Formula	System	Functional	Remark	Result
otherwise hydrogen-terminated Si(001) 2x1 surface with rebonded SB-type steps	reaction Ge2H6(g) → Ge2H5* + H* (dissociative adsorption) at two neighbouring rebonded atoms at a step's foot (bare Si and bare Si), periodic surface cell, 4.73 nm²	r2SCAN+rVV10	the saddle may be that of another motion	ΔZPE‡ (transition state minus adsorbed state) -0.01 eV; zero-point correction to E_TS, with the separated reactants as the zero of energy -0.02 eV
otherwise clean Si(001)-2×1, with its top layer of Ge	reaction GeH2* → Ge* + H2(g) (elimination from an adsorbed fragment; the group's H leaves with one of its own H atoms) bridging neighbouring atoms of two dimers in one row (Ge and Ge), 2.36 nm² cell	r2SCAN+rVV10	other bonds change too; the surface rearranged as it relaxed	ΔE_ZPE of activation -0.09 eV; change in zero-point energy on reaction to the separated products -0.12 eV
hydroxylated (101) surface of α-cristobalite SiO2, 4.9 OH nm⁻², all single silanols	reaction O-MoCl2(OH)2* + H2O → O-MoCl(OH)3* + HCl (co-reactant's ligand exchange; following O-H* + MoCl5 → O-MoCl4* + HCl and then O-MoCl4* + H2O → O-MoCl3(OH)* + HCl and then O-MoCl3(OH)* + H2O → O-MoCl2(OH)2* + HCl; the grafted Mo is bonded to one O of the surface), periodic surface cell, 1.63 nm²	r2SCAN+rVV10	other bonds change too	ΔZPE‡ (transition state minus adsorbed state) -0.05 eV; zero-point correction to E_TS, with the separated reactants as the zero of energy 0.07 eV; zero-point vibrational energy (ZPVE) correction to the reaction energy between separated reactants and separated products -0.04 eV
clean Mo(110)	reaction SiH3(NiPr2) → SiH3* + NiPr2* (dissociative adsorption), periodic surface cell, 1.12 nm²	r2SCAN+rVV10	-	ΔZPE‡ (transition state minus adsorbed state) -0.06 eV; zero-point correction to E_TS, with the separated reactants as the zero of energy -0.11 eV; ZPE shift of the initial-state adsorption energy (before reaction) -0.05 eV; ZPE contribution to the overall reaction energy, from the separated reactants to the product -0.14 eV
H/Ge(110) surface, H-covered everywhere but the reaction site	reaction SnH3* → SnH* + H2(g) (elimination from an adsorbed fragment; the group's H leaves with one of its own H atoms) at two bonded surface atoms (Ge-SnH3 and Ge-H), periodic surface cell, 1.36 nm²	r2SCAN+rVV10	the surface rearranged as it relaxed	ΔE_ZPE of activation -0.08 eV; change in zero-point energy on reaction to the separated products -0.11 eV
clean (111)B surface of GaAs with 2×2 reconstruction	reaction In(CH3)3(g) → In(CH3)2* + CH3* (dissociative adsorption) at two atoms of one trimer (bare As and bare As), periodic surface cell, 1.66 nm²	r2SCAN+rVV10	-	ΔZPE‡ (transition state minus adsorbed state) 0.00 eV; zero-point correction to E_TS, with the separated reactants as the zero of energy 0.03 eV; ZPE shift of the initial-state adsorption energy (before reaction) 0.03 eV
bare monoclinic HfO2(001)	etch step CH3Cl(g) → CH3 (on 1 O) + Cl (on 2 Hf) (CH3Cl breaking its C-Cl bond), 1.06 nm² cell	r2SCAN+rVV10	the surface is metastable, as it has a lower form	zero-point energy correction to the activation barrier, relative to the adsorbed state -0.06 eV; ZPE(TS) − ZPE(separated reactants) -0.02 eV; zero-point energy change upon adsorption prior to reaction 0.05 eV; ZPE(product) − ZPE(separated reactants) 0.07 eV
clean AlN(11-20)	reaction Be (adatom) + Al (top layer) → Be (top layer) + Al (adatom) (an adatom's exchange into the top layer), 1.07 nm² cell	r2SCAN+rVV10	-	ΔE_ZPE of activation -0.03 eV; zero-point energy correction to the reaction energy 0.01 eV
unmodified anatase TiO2(001)	etch step CHF3(g) → CF2 (near the surface, with no covalent bond to it) + F (on 1 Ti) + H (on 1 O) (CHF3 breaking its C-F bond), 1.28 nm^2 surface supercell	r2SCAN+rVV10	the saddle covers only a later part of the step	zero-point energy correction to the activation barrier, relative to the adsorbed state -0.19 eV; ZPE(TS) − ZPE(separated reactants) -0.15 eV
clean GaN(10-10) surface	reaction Mg(C5H5)2(g) → MgC5H5* + C5H5* (dissociative adsorption; MgC5H5 goes to the N atom and C5H5 to the Ga atom) at two top atoms that surface each other across a trough (bare Ga and bare N), periodic surface cell, 1.32 nm²	r2SCAN+rVV10	crowded by its periodic images; the saddle covers only a later part of the step	ZPE correction to the activation barrier, measured from the start of the path -0.02 eV; zero-point correction to E_TS, with the separated reactants as the zero of energy -0.03 eV
hydrogen-terminated 4H-SiC(000-1) surface	reaction Al(CH3)3(g) + H* → Al(CH3)2* + CH4(g) (exchange with a surface group; the two bonds swap partners) at a surface C atom, slab area 0.98 nm² per cell	r2SCAN+rVV10	-	zero-point correction to the barrier height measured from the adsorbed reactants -0.04 eV; ΔZPE‡ relative to the separated reactants -0.01 eV; ZPE(adsorbed pre-reaction complex) − ZPE(separated reactants) 0.04 eV; change in zero-point energy from isolated reactants to isolated products 0.04 eV
hydroxyl-covered α-Al2O3(0001) surface bearing 15.3 bridging OH groups nm⁻²	reaction O-H* + W(NtBu)2(NMe2)2 → O-W(NtBu)2(NMe2)* + HNMe2 (first ligand exchange), periodic surface cell, 1.37 nm²	r2SCAN+rVV10	-	ΔZPE‡ (transition state minus adsorbed state) -0.07 eV; zero-point correction to E_TS, with the separated reactants as the zero of energy -0.06 eV; ZPE shift of the initial-state adsorption energy (before reaction) 0.01 eV